DFT results

Compound & Symmetry & Method & Result \\
\hline
Sr2ZnGa & P4/mmm & DFT-r2SCAN & principal EFG component Vzz at the Sr site -0.57 ×10²¹ V/m²; EFG asymmetry parameter η at the Sr site 0.00; modulus of the strontium nuclear quadrupole coupling e²Qq/h 4.21 MHz; highest-frequency Sr NQR line 0.702 MHz; principal EFG component Vzz at the Zn site 1.07 ×10²¹ V/m²; EFG asymmetry parameter η at the Zn site 0.00 \\
Y3In5O12 & Ia-3d & DFT-r2SCAN & ∂Eg/∂p 21.9 meV/GPa; calculated ∂Eg/∂(ln V) -3.10 eV; calculated slope of the minimum direct gap vs. ln(V/V0) -3.10 eV; bulk modulus B 142 GPa \\
Ca2ScPt2 & C2/c & DFT-r2SCAN & real part of the dielectric function at 633 nm -7.0; Im(ε) at 633 nm 13 \\
La2Cu5Ge3 & Ibam & DFT-r2SCAN & C_abs/V of a small sphere in water (400–700 nm) 20 μm²/μm³; C_abs/V of a small sphere in water (700–1350 nm) 7.0 μm²/μm³ \\
Y2RhPd & P4/mmm & DFT-r2SCAN & ⟨q_Bader⟩(Y) 1.63 e; ⟨q_Bader⟩(Rh) -1.73 e; ⟨q_Bader⟩(Pd) -1.53 e \\
BiMn2Cl8 & P-1 & r²SCAN+U+rVV10 & average Bader volume of Bi 20.0 Å^3; average Bader volume of Mn 10.8 Å^3; average Bader volume of Cl 29.8 Å^3 \\
Ca8MgPd2 & C2/m & DFT-r2SCAN & ⟨q_Bader⟩(Ca) 1.10 e; ⟨q_Bader⟩(Mg) -2.44 e; ⟨q_Bader⟩(Pd) -3.17 e \\
CeMoBO6 & P21/c & r²SCAN+U & B 2p orbital occupancy per atom 1.1; normalized first moment of the occupied B 2p projected density of states about the VBM -7.64 eV; O 2p orbital occupancy per atom 4.8; normalized first moment of the occupied O 2p projected density of states about the VBM -4.69 eV \\
Cs2RbTlI4 & P2/m & r²SCAN+rVV10 & principal EFG component Vzz at the Rb site 1.13 ×10²¹ V/m²; EFG asymmetry parameter η at the Rb site 0.38; modulus of the rubidium nuclear quadrupole coupling e²Qq/h 3.65 MHz; highest-frequency Rb NQR line 1.87 MHz; principal EFG component Vzz at the Tl site 1.68 ×10²¹ V/m²; EFG asymmetry parameter η at the Tl site 0.01 \\
Sc8Ge3Te4Se & R-3m & DFT-r2SCAN & calculated band gap with SOC 0.00 eV \\
LaCoRu & Imma & DFT-r2SCAN & plasma energy 3.31 eV; √⟨v_F²⟩ 3.51 ×10⁵ m/s; resistivity–mean free path product (ρλ) 17.1 ×10⁻¹⁶ Ω m²; lowest plasma frequency ωp 2.68 eV; largest principal plasma frequency 3.67 eV; ρλ product along the best axis 14.2 ×10⁻¹⁶ Ω m² \\
Y3IrPdAgIn3 & P-6 & DFT-r2SCAN & average Bader volume of Y 15.8 Å^3; average Bader volume of Ir 29.0 Å^3; average Bader volume of Pd 26.9 Å^3; average Bader volume of Ag 22.7 Å^3; average Bader volume of In 24.1 Å^3 \\
TiMoSn4 & I4/mcm & DFT-r2SCAN & resistivity–mean free path product along the worst axis 37.9 ×10⁻¹⁶ Ω m² \\
ThPt & Cmcm & DFT-r2SCAN & plasma energy 5.05 eV; √⟨v_F²⟩ 6.23 ×10⁵ m/s; resistivity–mean free path product (ρλ) 12.8 ×10⁻¹⁶ Ω m²; lowest plasma frequency ωp 4.64 eV; largest principal plasma frequency 5.28 eV; ρλ product along the best axis 11.8 ×10⁻¹⁶ Ω m² \\
CeCuOTe & P21/m & DFT-r2SCAN & modulus of the oxygen nuclear quadrupole coupling e²Qq/h 0.219 MHz; highest-frequency O NQR line 0.064 MHz; principal EFG component Vzz at the Te site 7.53 ×10²¹ V/m²; EFG asymmetry parameter η at the Te site 0.30 \\
C6H6N6S & P21/c & r²SCAN+rVV10 & energy offset between the first and second valence bands 0.00 eV \\
Cr3(P2O7)2 & P21/c & r²SCAN+U & ⟨q_Bader⟩(Cr) 1.86 e; ⟨q_Bader⟩(P) 3.88 e; ⟨q_Bader⟩(O) -1.51 e \\
Sc2Pd3Ag4 & C2/m & DFT-r2SCAN & Sc 3d projected DOS at the Fermi level (states/eV per Sc atom) 0.87; Pd 4d projected DOS at the Fermi level (states/eV per Pd atom) 0.17; Ag 4d projected DOS at the Fermi level (states/eV per Ag atom) 0.049 \\
Tl2Ba3UO9 & P-3m1 & r²SCAN shifted to the HSE06 gap & ordinary-ray index of refraction at a wavelength of 589 nm 2.32; nc(589 nm) 2.26 \\
Cu3SeCl2 & Cc & DFT-r2SCAN & average Bader volume of Cu 14.5 Å^3; average Bader volume of Se 27.1 Å^3; average Bader volume of Cl 24.5 Å^3 \\
RbCrP2Se2S5 & C2 & r²SCAN+rVV10 & Rb 4p orbital occupancy per atom 6.0; normalized first moment of the occupied Rb 4p projected density of states about the VBM -10.36 eV; Cr 3d orbital occupancy per atom 4.7; normalized first moment of the occupied Cr 3d projected density of states about the VBM -1.85 eV; P 3p orbital occupancy per atom 2.9; Se 4p orbital occupancy per atom 4.5 \\
YPt5 & P6/mmm & DFT-r2SCAN & plasma energy 5.27 eV; √⟨v_F²⟩ 5.44 ×10⁵ m/s; resistivity–mean free path product (ρλ) 10.2 ×10⁻¹⁶ Ω m²; lowest plasma frequency ωp 4.63 eV; largest principal plasma frequency 6.37 eV; ρλ product along the best axis 6.89 ×10⁻¹⁶ Ω m² \\
CaCuF4 & Cmc21 & DFT-HSE06 & max. abs. magnetic moment per Cu atom (within atomic spheres) 0.82 Bohr magnetons \\
TlCu2TaS4 & Ama2 & DFT-r2SCAN & electron band mass 1.30 m_0 \\
Ag2AuZn5 & I4/mmm & DFT-r2SCAN & G-modulus 26.9 GPa; E 74.6 GPa; Poisson's ratio (μ) 0.39; density 10.1 g/cm³; bulk modulus B 112 GPa; universal anisotropy index A^U 7.8 \\
Rb2AcScS4 & P2/m & r²SCAN+rVV10 & Rb 4p orbital occupancy per atom 6.0; normalized first moment of the occupied Rb 4p projected density of states about the VBM -10.29 eV; Sc 3d orbital occupancy per atom 1.5; Ac 6d orbital occupancy per atom 1.8; Ac 5f orbital occupancy per atom 0.5; normalized first moment of the occupied Ac 5f projected density of states about the VBM -2.38 eV \\
MgInMoF6 & P-31c & r²SCAN+U & calculated energy band gap 3.8 eV \\
LaNiAs & P63/mmc & DFT-r2SCAN & ⟨q_Bader⟩(La) 1.55 e; ⟨q_Bader⟩(Ni) -0.38 e; ⟨q_Bader⟩(As) -1.17 e \\
SmPdSb & P63/mmc & DFT-r2SCAN & Im ε_inter at ħω = 3 eV 12; Im ε_inter at ħω = 5 eV 8.8 \\
LaRh3Si2 & P6/mmm & DFT-r2SCAN & Im ε_inter at ħω = 0.5 eV 26; Im ε_inter at ħω = 0.75 eV 35; Im ε_inter at ħω = 1 eV 34; Im ε_inter at ħω = 1.25 eV 28; Im ε_inter at ħω = 1.5 eV 18; Im ε_inter at ħω = 2 eV 15 \\
famatinite (Cu3SbS4) & - & DFT-r2SCAN & average Bader volume of Cu 13.6 Å^3; average Bader volume of Sb 20.4 Å^3; average Bader volume of S 23.4 Å^3 \\
Mg14AgGa & Amm2 & DFT-r2SCAN & minimum Mg–Ag interatomic distance 2.97 Å; minimum Mg–Ga interatomic distance 2.97 Å; nearest-neighbour spacing d(Mg–Mg) 3.06 Å \\